Computed values

## alpha-aluminum(III) oxide, Se-for-O substitution (SeO), charge +4, Se relaxed off the site, like an interstitial beside a vacancy, no free-carrier scattering, 1e20 defects/cm³, 300 K, relaxation-time approximation
r2SCAN + T-matrix and Boltzmann transport results
remark: this method missed its lab check on dopants that give free carriers; the defect's scattering is probably a little low
phonon frequency (below which 50% of the heat is carried): 3.4 THz
phonon mean free path (below which 50% of the heat is carried): 57 nm

## 1st intermediate of aq. Si-O cleavage by H$_{3}$PO$_{4}$ (Si(OH)$_{3}$-OSi(OSiH$_{3}$)$_{3}$, cluster model for SiO$_{2}$), 3 further explicit waters, etchant at 1 mol/L, associative path; at this point: adduct
B3LYP-D4/C-PCM results
Si-O distance (bond to the leaving group): 1.677 Å

## Ti at the coincidence interface of Cu(111) with two sheets of graphene, one solute atom per 0.66 nm², matched at 12:13 surface cells, rotated by 16.1°, graphene strained by -1.5% and -1.5%
r2SCAN+rVV10 results
remark: the same calculation in r2SCAN missed its lab check; an idealized interface, with no sites tried inside the graphene
Rice-Wang change in the work of separation per solute atom (negative if embrittling) (solute on the graphene fracture surface): 3.53 eV
change in the work of separation per area (solute on the graphene fracture surface): 0.86 J/m²

## palladium interstitial in amorphous W$_{64}$B$_{20}$N$_{16}$, relaxed from the largest voids, mean over sites
RPBE on r2SCAN geometries results
remark: the same calculation in r2SCAN missed its lab check; a learned potential made the glass; other atoms move most in some hops; single hops understate the barrier to diffusion
barrier of the easiest single hop: 1.53 eV
solution energy at the easiest hop's saddle (against bulk Pd): 2.29 eV

## missing O atom with N added, near the boundary of amorphous Al$_{2}$O$_{3}$ on amorphous InGaZn$_{4}$O$_{7}$, 1.0 Å into the amorphous InGaZn4O7 from interface 1
TASK results
remark: one site in one model; one charge is only metastable; includes a wider rearrangement of the stack; the same calculation in HSE06 missed its lab check
transition level above valence band of amorphous InGaZn4O7 (+4/+3): -1.08 eV

## zinc-blende Si$_{0.5}$Ge$_{0.5}$, pair made of a vacant Si site and a Sn-for-Ge substitution (VSi–SnGe), an ordered alloy, charge +1, spin 1/2, about Cs symmetry, nucleus: Sn with 3 Si at 2.68 to 2.71 Å, part of the defect, 3.21 Å from the atom with the most spin
DFT-HSE06 results
remark: sensitive to the k-mesh; rough, as it's sensitive to the k-mesh; the isotropic part lacks core polarization
isotropic ¹¹⁹Sn hyperfine coupling a: 213 MHz
axial ¹¹⁹Sn hyperfine coupling b (A∥ = a + 2b): 13.3 MHz

## clean h-La$_{2}$O$_{3}$(0001) surface, ordered monolayer of the amine C12H27N (R-NH2 → RNH2*, R = dodecyl), 4.99 molecules per nm², 2 per cell
rev-vdW-DF2 results
number of gauche bonds in the tails: 0 per cell
mean number of bonds to the surface: 1 per molecule
mean bond length from the molecule's N to the surface's La: 2.88 Å

## gaseous SnCl3(NCO), name: trichloro(isocyanato)tin
binary-encounter-Bethe (BEB) theory on G0W0 levels//ωB97X-D3(BJ) results
remark: not checked against measurements
electron-impact ionization rate coefficient (Maxwellian electrons, kT = 2 eV): 2.1e-16 m³/s
electron-impact ionization rate coefficient (Maxwellian electrons, kT = 3 eV): 2.3e-15 m³/s
electron-impact ionization rate coefficient (Maxwellian electrons, kT = 5 eV): 1.9e-14 m³/s
electron-impact ionization rate coefficient (Maxwellian electrons, kT = 10 eV): 1.1e-13 m³/s

## BAs (F-43m) with Si on 6.25% of the B sites (2.3×10²¹ cm⁻³), periodic array of neutral dopants, at the undoped r2SCAN lattice, no spin-orbit coupling
TASK on r2SCAN geometries results
remark: not checked against measurements
Fermi level above the conduction band edge (undoped host with as many electrons in rigid bands): 0.464 eV
density of states at the Fermi level (undoped host with as many electrons in rigid bands): 8.9e+21 per eV per cm³

## (111) face of bare silver, ordered monolayer of the phosphonic acid C11H23O3P (R-PO(OH)2 → RPO3H* + ½ H2, R = undec-10-enyl), 4.63 molecules per nm², 1 per cell
optB88-vdW on rev-vdW-DF2 geometries results
remark: not checked against measurements
reaction energy per molecule (from the uncoated surface and the gas, negative if favourable): -2.38 eV

## argutite (germanium(IV) oxide), W-for-Ge substitution (WGe), charge +1, spin 1/2, about D2h symmetry, nucleus: Ge with 6 O at 1.85 to 1.92 Å, 2.95 Å from the atom with the most spin, mean of 2 alike
DFT-HSE06 results
net spin on the atom (in its Voronoi cell): 0.021 electrons
net s spin on the atom (in its PAW sphere): 0.018 electrons
net p spin on the atom (in its PAW sphere): 0.009 electrons
net d spin on the atom (in its PAW sphere): 0.001 electrons

## aminated monoclinic HfO2(001), with 3.8 bridging NH2 and 3.8 bridging OH per nm², then modified (added HF: 0.9 per nm²), recoil ejection of F from the surface, kick along the outward normal to the F atom, which has 2 F-Hf bonds to the surface and lies 1.60 Å below the highest atom, 1.06 nm² cell at 0 K, one trajectory after a recoil of 10.18 eV
r2SCAN molecular dynamics results
remark: the fragment may still share charge with the slab where its flight was stopped
gain in potential energy (at 5.38 fs): 0.89 eV
gain in potential energy (at 11.12 fs): 2.18 eV
gain in potential energy (at 16.24 fs): 2.93 eV
gain in potential energy (at 22.74 fs): 3.55 eV
gain in potential energy (at 28.41 fs): 3.89 eV
gain in potential energy (at 35.51 fs): 4.16 eV